- CoZn4O5 (P3m1, #156): r2SCAN+U formation energy -1.61 eV per atom
- Sn4La10O3 (I4/mmm, #139): r2SCAN+rVV10, from the optical spectrum plasma energy of the free electrons 3.18 eV
- tetragonal chalcocite (dicopper sulfide): DFT-r2SCAN bulk modulus 103 GPa
- LuPd2Si (Pnma), (110) surface: DFT-r2SCAN work function 4.26 eV
- Tb2Al3Ge4 (Cmce): DFT-PBEsol shear modulus 47 GPa, Young's modulus 118 GPa
- nickel(II) tellurite (Pnma, #62), gap: HSE06, wavelength: 241, period: 100, width: 30, height: 150: Meep, on r2SCAN+U with the gap of HSE06 wire-grid extinction ratio at 241 nm 13.3 dB, wire-grid transmittance at 241 nm 54 %
- PtNa2O2 (Immm, #71), temperature: 300: DFT-HSE06 lattice thermal conductivity along c at 300 K by the Boltzmann equation in HSE06 6.78 W/(m K)
- cadmium gallium sulfide (I-4, #82), temperature: 300: Boltzmann equation in PET-MAD, on a structure that the potential relaxed and DFT didn't share of the lattice thermal conductivity that is tunnelling between modes at 300 K by the Boltzmann equation in a learned potential 1.00 %, share of the heat-carrying phonons' scattering that is by four-phonon collisions at 300 K by the Boltzmann equation in a learned potential 10.0 %, free path beyond which half of the heat is carried at 300 K by the Boltzmann equation in a learned potential 129.7 nm, lattice thermal conductivity along a at 300 K by the Boltzmann equation in a learned potential 7.26 W/(m K), lattice thermal conductivity along b at 300 K by the Boltzmann equation in a learned potential 7.26 W/(m K), lattice thermal conductivity along c at 300 K by the Boltzmann equation in a learned potential 7.44 W/(m K)